4H-silicon carbide (space group P6₃mc), Os_Si defect, 4H polytype, charge +2, spin 1, on the quasi-cubic site of Si, about C3v symmetry, nucleus: C with 1 Os at 1.94 Å and 3 Si at 1.94 Å, 1.94 Å from the atom with the most spin
functional: r²SCAN on HSE06 geometries
Voronoi spin population of the atom: 0.095 electrons

a-InGaZnO (In:Ga:Zn = 2:3:1), In atom (neighbours O at 2.07, 2.08, 2.23, 2.23, 2.29 and 2.32 Å; nearest metal Ga at 3.00 Å; 2.61 Å from the defect) at interstitial H (charge +1; as a hydroxyl; nearest metals Ga at 2.5 Å, In at 2.6 Å, In at 2.6 Å, In at 2.8 Å and Zn at 3.2 Å)
functional: LAK ΔSCF on r²SCAN geometries
remark: not checked against measurements; a learned potential made the glass; includes a lasting rearrangement of the glass; without the cell's charged background, about 0.2 eV higher per unit of positive charge
ΔBE(In 3d) relative to the In mean in the defect-free film: 0.12 eV

wurtzite aluminum nitride (space group P6₃mc), (Y_Al–C_N) defect complex, lowest-energy structure taken separately for each charge
functional: DD-r²SCAN
remark: its two charges lie on unlike sites or axes; not checked against measurements
trap level Et − Ev (3+/0): 1.05 eV
shift per unit pressure of the (+3/0) defect level measured from the valence band edge, ET − EV: -6 meV/GPa
pressure coefficient of the depth of the (+3/0) charge transition level below the conduction band edge: 50 meV/GPa

free-standing TiO₂ in the rutile structure (P42/mnm, (110) slab, thickness = 6 cation layers), 2×1 cell, bare, 1 La on Ti sites and 1 F on O sites per 38 Å² cell, dopants in the second cation layer
functional: one-shot HSE06 on r²SCAN+rVV10 orbitals and geometries
remark: not checked against measurements; the k-mesh can miss a band edge
ionization energy of the surface near the dopants: 8.67 eV
ionization energy at the surface far from the dopants: 8.23 eV

a-InGaZnO (In:Ga:Zn = 3:1:2), O atom (bonded to 2 In and 2 Ga; 2.82 Å from the defect) at interstitial H (charge +1; as a hydroxyl; nearest metals In at 2.5 Å, Ga at 2.5 Å, In at 2.6 Å, In at 2.7 Å and Zn at 2.8 Å)
functional: LAK on r²SCAN geometries
remark: such values missed their lab check; a learned potential made the glass
¹⁷O NMR quadrupolar coupling parameter C_Q: -1.68 MHz

Si(100)-(2×1):H with one H bonded to each Si of every dimer, band of the skeletal bend at CH bonded to two C and Ru (mixed with the skeletal bend at Ru bonded to five C and two Si; bend of CH bonded to two C and Ru; the higher in wavenumber of 2 such; one mode per cell) at the reacting site after the step Si-H* + Ru(EtCp)(dmpd) → Si-Ru(EtCp)* + Hdmpd (dmpd = 2,4-dimethylpentadienyl), cell area 1.2 nm²
functional: rev-vdW-DF2
remark: not checked against measurements; the product may have lower forms
infrared band strength per cell for out-of-plane polarisation: 0.0 km/mol

the reaction Ta(CH3O)4(NH)* → Ta(CH3OH)(CH3O)3N* on N-terminated ε-TaN(10-11)
functional: optB88-vdW//rev-vdW-DF2
remark: the same calculation in rev-vdW-DF2 missed its lab check
transition-state energy relative to the adsorbed reactant: 1.28 eV

amorphous Ga-Zn-O with Ga:Zn = 5:1, O atom (bonded to 3 Ga; 2.90 Å from the defect) at an O vacancy (charge +2; the missing O was bonded to 3 Ga; nearest metals Ga at 1.9 Å, Ga at 2.6 Å, Ga at 2.8 Å, Ga at 3.0 Å and Ga at 3.0 Å)
functional: r2SCAN
remark: not checked against measurements; a learned potential made the glass; includes a lasting rearrangement of the glass; without the cell's charged background, about 0.2 eV higher per unit of positive charge; with the core hole its sign may differ
O 1s BE shift (initial state only) vs. mean O BE of the defect-free film: 0.17 eV
defect-induced initial-state shift in the O 1s binding energy of the same atom: 0.20 eV

single Zn atom adsorbed on Ru(0001) with a monolayer of H in the fcc hollow sites
functional: transition-state theory on RPBE with r²SCAN+rVV10's prefactor
remark: the same calculation in r2SCAN+rVV10 missed its lab check on barriers; it may desorb before it hops; only a scale, as the barrier is under 3 kT
single-path hopping rate in the most favorable direction at 25 °C: 9.4e+11 s⁻¹
single-path hopping rate in the most favorable direction at 100 °C: 1.4e+12 s⁻¹
single-path hopping rate in the most favorable direction at 250 °C: 2.2e+12 s⁻¹
single-path hopping rate in the most favorable direction at 400 °C: 2.9e+12 s⁻¹

a-InGaZnO (In:Ga:Zn = 1:3:6), O atom (bonded to 1 In, 1 Ga and 1 Zn; 3.85 Å from the defect) at interstitial H (charge -1; as a hydroxyl; nearest metals Zn at 2.4 Å, Ga at 2.4 Å, Ga at 2.6 Å, Ga at 2.8 Å and Zn at 3.1 Å)
functional: r2SCAN
remark: such values missed their lab check; a learned potential made the glass; metals trap two of the electrons, and in HSE06 such forms are almost never as stable as charge +1
¹⁷O NMR quadrupolar coupling parameter C_Q: 4.62 MHz
electric-field-gradient (EFG) asymmetry η: 0.87

amorphous GeS2, reaction Ge-S + H2S → Ge-SH + H-S of one molecule with one Ge-S bond, at one 2.22 Å bond picked as typical, with the attacked Ge bonded to 4 S, and the leaving S to 2 Ge at an angle of 106° to the bond, in the product
functional: r²SCAN+rVV10
remark: a learned potential made the glass
Ge–S distance for the scissile bond (attacked to departing atom): 3.31 Å
distance of the molecule's sulfur atom from the attacked germanium atom: 2.20 Å
separation between the incoming molecule's S and the transferred H: 2.73 Å
r(leaving S···transferred H): 1.35 Å

β-Si₃N₄(0001) with 6.0 NH₂/nm² and 6.0 NH/nm², band of the symmetric N-H stretch of weakly hydrogen-bonded NH2 bonded to Si (one mode per cell) at the reacting site after the step N-H* + N-HfCl3* → (N)2HfCl2* + HCl (earlier: HfCl4 binds at N-H and loses Cl as HCl), cell area 1.5 nm²
functional: PBEsol
remark: such values missed their lab check in r2SCAN+rVV10; another conformer than in r2SCAN+rVV10; the product may have lower forms
ω_harm: 3463 cm^-1

O_i near the SiO₂/4H-SiC interface on the polar c-plane faces, 5.0 Å into the amorphous SiO2 from interface 2, the C face, (000-1), of 4H-SiC against SiO2, bonded to 2 Si at charge 0, bonded to 2 Si at charge -2, Fermi level at the VBM of 4H-SiC, against O2 molecules
functional: HISS
remark: one site in one model; its depth differs with its charge; not checked against measurements
formation energy of the -1 charge state: 3.69 eV

monoclinic ZrO2 (space group P21/c), interstitial N, net spin 1 μB at charge -2 and 0 μB at charge -3
functional: HSE06
remark: one charge is never the lowest (negative U); the host also self-traps holes; such energies were too low in their lab check
photon energy of vertical emission on hole capture at charge -3, if radiative: 1.15 eV
Franck-Condon photoionization energy for hole release from charge -2: 4.63 eV

Si₀.₅Ge₀.₅(100) dimer row with OH on Si and H on Ge in every dimer, alternating side to side, band of the bend of GeH bonded to three Si (2 modes per cell) at the reacting site before the step O-H* + MoO2Cl2 → O-MoO2Cl* + HCl, cell area 1.2 nm²
functional: r²SCAN+rVV10
remark: one random arrangement of the alloy
harmonic vibrational frequency of the band's lowest mode: 548 cm^-1
maximum harmonic wavenumber among the band's modes: 573 cm^-1

a-InGaZnO (In:Ga:Zn = 3:1:1), Zn atom (bonded to 4 O; to 5 O without the defect; 3.97 Å from the defect) at an O vacancy holding two H (charge +2; as one H on metal and a hydroxyl; the missing O was bonded to 2 In and 1 Ga; nearest metals Ga at 1.7 Å, In at 2.3 Å, In at 2.9 Å, In at 3.3 Å and Zn at 3.4 Å)
functional: r2SCAN
remark: such values missed their lab check; a learned potential made the glass; includes a lasting rearrangement of the glass
zinc-67 quadrupolar coupling C_Q: -21.9 MHz
electric-field-gradient (EFG) asymmetry η: 0.32

gaseous VF, name: vanadium monofluoride
functional: binary-encounter-Bethe (BEB) theory on G0W0 levels//ωB97X-D3(BJ)
remark: not checked against measurements
total cross section for ionization by electron impact at 50 eV: 5.44 Å²
total cross section for ionization by electron impact at 70 eV: 5.85 Å²
total cross section for ionization by electron impact at 100 eV: 5.90 Å²
total cross section for ionization by electron impact at 200 eV: 5.09 Å²
total cross section for ionization by electron impact at 500 eV: 3.25 Å²
total cross section for ionization by electron impact at 1000 eV: 2.04 Å²

alpha-aluminum oxide (space group R3̄c), (Zn_Al–La_Al) defect complex, charge 0, spin 1/2, about C1 symmetry, nucleus: O with 2 Al at 1.87 to 1.91 Å, 1 Zn at 2.06 Å, 1 O at 2.14 Å and 1 La at 2.19 Å, 2.14 Å from the atom with the most spin
functional: HSE06
isotropic hyperfine parameter a for ¹⁷O: -78.0 MHz
anisotropic part b of the ¹⁷O hyperfine interaction (A∥ = a_iso + 2b): -58.9 MHz
¹⁷O quadrupole coupling constant: -5.36 MHz
EFG asymmetry (Vxx − Vyy)/Vzz: 0.71
Voronoi spin population of the atom: 0.347 electrons
integrated s spin density inside the atomic PAW sphere: 0.012 electrons

amorphous In-Ga-O with In:Ga = 1:5, O atom (bonded to 4 Ga; to 3 Ga without the defect; 4.00 Å from the defect) at an O vacancy with one H 3.2 Å away (charge -1; as H on metal; the missing O was bonded to 3 Ga; the metals nearest to the vacant site are Ga at 1.6 Å, In at 1.8 Å, Ga at 2.1 Å, Ga at 3.1 Å and Ga at 3.4 Å)
functional: LAK on r²SCAN geometries
remark: such values missed their lab check; a learned potential made the glass; metals trap two of the electrons, and in HSE06 such forms are almost never as stable as charge +1; the sign means little, as η is near 1
¹⁷O NMR quadrupolar coupling parameter C_Q: -1.46 MHz

Ti diffusion along the Si-terminated 3C-SiC(111)/Ir(111) coincidence interface, 4:3 surface unit cells, twist angle 30°, in-plane strain in SiC of 1.9% and 1.9%
functional: RPBE
remark: the same calculation in r2SCAN missed its lab check; an idealized interface
diffusion barrier of the Ti_IrV_Ir pair along [1̄01]: 2.81 eV
diffusion barrier of the Ti_IrV_Ir pair along [12̄1]: 2.81 eV

a-InGaZnO₄, Ga atom (bonded to 4 O; 3.63 Å from the defect) at an O vacancy with one H 2.3 Å away (charge -1; as H on metal; the missing O was bonded to 1 In and 2 Ga; the metals nearest to the vacant site are Ga at 1.5 Å, Zn at 1.6 Å, Zn at 2.3 Å, Ga at 2.5 Å and Ga at 3.0 Å)
functional: HSE06 on r²SCAN geometries
remark: such values missed their lab check; a learned potential made the glass; metals trap two of the electrons, and in HSE06 such forms are almost never as stable as charge +1
⁷¹Ga quadrupole coupling C_Q (eQV_zz/h): 16.9 MHz

titanium substituted for nickel at the coincidence-site-lattice (CSL) interface of NiAl(110) and Ru(0001), substitutional solute on the most compressed Ni site, one solute atom per 0.93 nm² of interface, 8:15 surface-cell coincidence, in-plane rotation of 30°, in-plane strains of -0.2% and -2.2% in Ru
functional: r2SCAN
remark: not checked against measurements; an idealized interface, with no sites tried inside the Ru
segregation energy E_seg (zero: solute substituting in bulk NiAl, negative: bound): -0.20 eV

amorphous Ga-Zn-O with Ga:Zn = 1:1, Ga atom (bonded to 4 O at 1.82 to 1.85 Å), quenched, defect-free, sample ID 8
functional: LAK on r²SCAN geometries
remark: such values missed their lab check; a learned potential made the glass; the sign means little, as η is near 1
⁷¹Ga quadrupole coupling C_Q (eQV_zz/h): -12.2 MHz

ZrNCl (β form, freestanding monolayer) with P in place of one Cl atom
functional: rev-vdW-DF2
remark: not checked against measurements
formation energy when neutral (from black P and Cl2 gas): 4.64 eV

molybdenum phosphide (space group P6̄m2), Be in solid solution, element-rich limits at μi = μi(pure element) or where a vacancy formation energy reaches zero, other compounds neglected
functional: RPBE on r²SCAN geometries
remark: not checked against measurements
equilibrium interstitial diffusion activation energy Q in the Mo-rich limit, measured from its lowest-energy site: 2.97 eV
equilibrium interstitial diffusion activation energy Q in the P-rich limit, measured from its lowest-energy site: 1.86 eV

Si₂₈B₂₄N₅₄C₈H₁₀ model of amorphous SiBCN with 8 at.% hydrogen, reaction Si-N + CH3OH → Si-OCH3 + H-N of one molecule with one Si-N bond, one bond chosen as representative, 1.78 Å long, coordination 4 N at the attacked Si and 3 Si at the leaving N, angles to the bond at that N 111° and 122°
functional: transition-state theory on r²SCAN+rVV10
remark: not checked against measurements; the glass is a bond-switching model; other bonds change too; this glass's gap and easiest reactions may be those of defects; may be several orders of magnitude too high; no tunnelling or back reaction
common logarithm of the rate constant in s⁻¹ at T = 25 °C, given a molecule neighboring the bond: -0.2
reaction rate per bond at 25 °C in equilibrium with a gas reservoir at 1 bar (log10 of the value in s⁻¹): -34.5

OH-terminated α-cristobalite SiO₂(101) with 4.9 single Si-OH groups per nm², band of the Si-O stretch of OH bonded to Si (mixed with the torsion of OH bonded to Si; 2 modes per cell) at the reacting site after the step O-H* + Hf(NEtMe)4 → O-Hf(NEtMe)3* + HNEtMe, cell area 1.6 nm²
functional: r²SCAN+rVV10
remark: the product may have lower forms
d_avg of the bonds involved in the stretching mode: 1.607 Å
longitudinal Cartesian force constant between the bonded atoms: 28.6 eV/Å²
portion of the band attributable to the stated motion: 45 %

titanium carbide (space group Fm3̄m), Crᵢ defect
functional: RPBE on r²SCAN geometries
remark: not checked against measurements
E_sol(Cr) vs. bulk Cr: 6.29 eV

an intermediate of the gas-phase oxidative addition Pt(CH3)2 + SiHCl3 → PtH(SiCl3)(CH3)2, singlet, with both the old and the new bonds
functional: PW6B95-D3(BJ)//ωB97X-D3(BJ)
remark: not checked against measurements
relative enthalpy at 298 K (vs. separated reactants): -98.3 kJ mol⁻¹

splitting of surface-bound WBr₅ into adsorbed WBr₄ and one bromine adatom on the silicon-terminated (112) face of tetragonal WSi₂ precovered with 5.6 iodine atoms per square nanometer, surface cell area 1.24 nm²
functional: RPBE//rev-vdW-DF2
remark: the layer has a lower arrangement that the search missed; the surface itself rearranges; the layer rearranges into a higher form than its reference, and a lower one may exist; may include a further rebuilding of the surface; it binds differently on the clean surface
ΔETS relative to the clean surface (gas-phase reference for both): 3.58 eV

amorphous In-Zn-O with In:Zn = 1:2, O atom (bonded to 4 Zn; 2.00 Å from the defect) at interstitial H (charge -1; as a hydroxyl; nearest metals Zn at 2.2 Å, In at 2.5 Å, Zn at 2.5 Å, Zn at 2.6 Å and Zn at 2.7 Å)
functional: LAK on r²SCAN geometries
remark: such values missed their lab check; a learned potential made the glass; it may ionize in a larger cell; metals trap two of the electrons, and in HSE06 such forms are almost never as stable as charge +1; includes a lasting rearrangement of the glass
¹⁷O NMR quadrupolar coupling parameter C_Q: -2.97 MHz

the gas-phase oxidative addition Ru(chd)(CO)2 + HF → RuH(chd)F(CO)2, chd: 1,3-cyclohexadiene
functional: transition-state theory with Eckart tunneling on r²SCAN-D4//ωB97X-D3(BJ)
remark: the same calculation in ωB97M-V missed its lab check on rates; may be far slower at low pressure
log10 k at 100 °C (high-pressure limit, k in cm³ molecule⁻¹ s⁻¹): -22.8
log10 k at 200 °C (high-pressure limit, k in cm³ molecule⁻¹ s⁻¹): -20.8
log10 k at 300 °C (high-pressure limit, k in cm³ molecule⁻¹ s⁻¹): -19.4
log10 k at 400 °C (high-pressure limit, k in cm³ molecule⁻¹ s⁻¹): -18.5